Computed values

HfBi (P4/nmm) was studied in r2SCAN+D4, where its density equals 12.05 g/cm³, its energy above competing phases equals 22 meV/atom and its states at Fermi level equals 0.54 per eV per atom.

Within HSE06 hybrid DFT, Ge₃Te₄S₂ (Fdd2) is found to have a calculated band gap of 1.76 eV.

ThRhPd₂ (P4/mmm) (spin-orbit: if heavy) was studied in the Boltzmann equation for a metal (on r2SCAN's electron-phonon coupling, with PBEsol's spin-orbit correction), where its phonon-limited resistivity at 300 K in r2SCAN, with any correction for spin-orbit coupling equals 13.02 μΩ cm, its phonon-limited resistivity at 300 K along the best direction in r2SCAN, with any correction for spin-orbit coupling equals 11.61 μΩ cm, its ratio of the highest to the lowest resistivity by direction in r2SCAN, with any correction for spin-orbit coupling equals 1.19, its mean free path of electrons at 300 K in r2SCAN, with any correction for spin-orbit coupling equals 13.1 nm, its Drude lifetime of the electrons at 300 K equals 17.6 fs and its resistivity at 300 K of a square wire 8 nm wide in r2SCAN, with any correction for spin-orbit coupling equals 17.4 μΩ cm.

Y₂Cu(SO₄)₂(TeO₃)₂ (P-1) was studied in r2SCAN+U, where its calculated least direct gap equals 2.73 eV.

Al₃BS₆ (P2₁) was studied in r2SCAN meta-GGA, where its formation energy equals -1.03 eV per atom.

Within Boltzmann equation in r2SCAN, chalcopyrite ZnSiP2 (I-42d) (temperature: 300, grain: 20) is found to have a mean lattice thermal conductivity at 300 K by the Boltzmann equation in r2SCAN of 27.74 W/(m K), a lattice thermal conductivity in its worst direction at 300 K by the Boltzmann equation in r2SCAN of 27.63 W/(m K), a ratio of the best direction's lattice thermal conductivity to the worst's at 300 K by the Boltzmann equation in r2SCAN of 1.01, a mean width of the phonons, as a share of their frequency, at 300 K by the Boltzmann equation in r2SCAN of 0.62 %, a share of the lattice thermal conductivity that is tunnelling between modes at 300 K by the Boltzmann equation in r2SCAN of 0.58 % and a mean lattice thermal conductivity in r2SCAN at 300 K in grains of 20 nm of 3.49 W/(m K).

Sc₂B₃O (R-3m) was studied in r2SCAN meta-GGA, where its net magnetic moment equals 0.00 μB per atom.

Within r2SCAN meta-GGA, an InGa₄Al₅Sb₈As₂(321) slab (P2) is found to have a surface energy of 0.61 J/m².

Within PBEsol, with HSE06's band energies, chalcopyrite copper aluminum ditelluride (carriers: holes) is found to have a hole mobility from full matrix elements, along the best axis of 350 cm²/(V s), a hole mobility in the basal plane, where the crystal is tetragonal, trigonal or hexagonal of 270 cm²/(V s), a hole mobility along c, where the crystal is tetragonal, trigonal or hexagonal of 350 cm²/(V s), a weighted hole mobility, the mobility times the density-of-states mass to the power 3/2 of 110 cm²/(V s), a momentum relaxation time of holes of 90 fs and a size of the Seebeck coefficient with 10¹⁸ holes per cm³, by that model of 390 μV/K.

Within r2SCAN meta-GGA, the (0001) surface of Co3Sn2Ge (P6/mmm) is found to have a work function of 4.60 eV.

Ti₆Sn₇O₂₆ (C2/c) was studied in TASK, where its calculated excess of the least direct gap over the band gap in TASK equals 0.00 eV.

Sc₇InSn₄Se₁₆ (R3m) was studied in r2SCAN+rVV10, where its shear modulus equals 19 GPa and its Young's modulus equals 49 GPa.